| formula | symmetry | theory | result |
|---|---|---|---|
| HfNi5B2 | Immm | r2SCAN | ω_p 4.12 eV; rms electron group velocity at E_F 4.20 ×10⁵ m/s; ρλ 12.8 ×10⁻¹⁶ Ω m²; lowest free-carrier plasma energy 3.10 eV; largest principal plasma frequency 4.93 eV; product of resistivity and electron mean free path along the most favourable axis 9.30 ×10⁻¹⁶ Ω m² |
| TlGaZrBr6 | P-31c | r²SCAN+rVV10 | ⟨q_Bader⟩(Tl) 0.73 e; ⟨q_Bader⟩(Ga) 0.72 e; ⟨q_Bader⟩(Zr) 2.25 e; ⟨q_Bader⟩(Br) -0.62 e |
| C18H20Cu2I2N2O4S2 | P-1 | r²SCAN+rVV10 shifted to the HSE06 gap | calculated blueshift of the absorption onset from the bandgap 0.10 eV; absorption threshold for vertical transitions at α = 10 μm⁻¹ 4.15 eV; coefficient of direct absorption for 589 nm light 0.86 per μm; η_max of an ideal 0.5 μm thick solar cell (direct transitions only) 23.3 % |
| Ca4VF10 | C2/m | HSE06 | maximum magnitude of the atomic-sphere moment μ(V) 2.36 Bohr magnetons |
| TlPbSbBr6 | P-31c | r²SCAN+rVV10 | n(Tl 6s) per atom summed over filled states 2.0; occupied Tl 6s band center relative to the valence band maximum -3.95 eV; n(Tl 6p) per atom summed over filled states 0.8; n(Pb 6s) per atom summed over filled states 2.0; occupied Pb 6s band center relative to the valence band maximum -6.99 eV; n(Pb 6p) per atom summed over filled states 1.4 |
| BaIr4In12 | Im-3m | r2SCAN | mean atomic volume 32.0 A^3/atom |
| strontium phosphide (Sr3P2) | Ia-3 | r²SCAN+rVV10 | Pugh's ratio B/G 2.45; longitudinal sound velocity 4.27 km s⁻¹; transverse speed of sound 2.19 km s⁻¹; Debye sound velocity v_D 2.46 km s⁻¹; Debye temp. 222 K; glass limit of κ_lat 0.44 W/m·K |
| Ca3PdIn3Ge2 | P-62m | r2SCAN | shortest In–Ge distance 2.83 Å; shortest Pd–In distance 2.85 Å; shortest Ca–Pd distance 3.07 Å |
| La6As5Te | C2/m | r²SCAN+rVV10 | shear modulus of elasticity 42.3 GPa; E 106 GPa; Poisson's ratio (μ) 0.25; density 6.14 g/cm^3; B 70.4 GPa; A^U 1.0 |
| Y6Pd13Al4 | Im-3m | r2SCAN | CIELAB lightness L* 75; a* (CIELAB colour) 7; CIE 1976 b* coordinate 3; CIELAB chroma 7 |
| ordered Rb1.5Na0.5CeSe3 | C2/m | r²SCAN+rVV10 | electron DOS effective mass 27 mₑ; conduction band effective density of states N_c at room temperature 3.5e+21 cm⁻³; E_CB2 − E_CB1 0.00 eV; hole effective mass 3.0 mₑ; hole density-of-states effective mass 8.9 mₑ; effective valence band density of states (300 K) 6.7e+20 cm⁻³ |
| AcAlRuO6 | P-31c | r2SCAN | magnetization M 0.00 μB per atom |